According to r2SCAN+rVV10, a cluster of 3 gold atoms on the otherwise adsorbate-free (110) face of rutile TiO2 (most stable structure that is 3D or stands on the surface) (remark: depends on the slab's thickness) has a shortest Au-Au distance within the cluster of 2.55 Å, a shortest distance to a surface O atom of 2.10 Å, a net Bader charge on the cluster of 0.55 e, a net Hirshfeld spin moment on the cluster of 0.0 μB and an adhesion energy against the free cluster frozen in this shape (positive if bound) of 2.94 eV.
According to r2SCAN+rVV10, Au_4 on F-terminated TiN(111), F filling every site of the next N layer (most stable structure that is 3D or stands on the surface) (remark: an idealized termination) has a shortest Au-Au distance within the cluster of 2.50 Å, a shortest distance to a surface F atom of 2.35 Å, a net Bader charge on the cluster of 0.02 e, a net Hirshfeld spin moment on the cluster of 0.0 μB and an adhesion energy against the free cluster frozen in this shape (positive if bound) of 0.87 eV.